Computed values

Crystal & Case & Theory & Remark & Result \\
\hline
interstitial O in amorphous In-Ga oxide (In:Ga = 3:1) & charge -2, as an oxide ion, with O bonded to Ga at 1.86 Å, Ga at 1.92 Å, In at 2.16 Å & r²SCAN & a learned potential made the glass & highest local vibrational mode frequency of the defect (harmonic, frozen host) 578 cm⁻¹; atoms-in-molecules (AIM) charge on that oxygen atom -1.31 e \\
the transition state of the gas-phase oxygen transfer MoO3 + CO → MoO2 + CO2 & triplet path & ωB97X-D3(BJ) & - & imag. freq. (abs. value) 377 cm⁻¹; Mo–C bond length (additional bond between the reactants) 2.32 Å; Mayer bond order for the additional inter-reactant Mo-C bond 0.31; net Hirshfeld charge on the first reactant moiety -0.18 e; Nα − Nβ on the first reactant fragment 1.80 \\
V_O near the orthorhombic Hf0.5Zr0.5O2(100)/amorphous SiO2 interface & layer: amorphous SiO2, distance from interface 1: 1.9 Å, bonded atoms: 2 Si & TASK & one site in one model; the defect moves or rebonds away from this site; a nearby site is lower; a lower state of another sort isn't counted; not converged with the cell's size; the same calculation in HSE06 missed its lab check & ε(+2/0) − E_VBM (orthorhombic Hf0.5Zr0.5O2) 2.00 eV \\
bare (111)-oriented copper surface & ordered monolayer of the phosphonic acid C10H6F17O3P (R-PO(OH)2 → RPO3* + H2, R = 1H,1H,2H,2H-perfluorodecyl) & rev-vdW-DF2 & this kind of calculation missed its lab check & most stable coverage by energy per molecule (among 2.6, 3.04 and 3.64) 3.64 molecules/nm² \\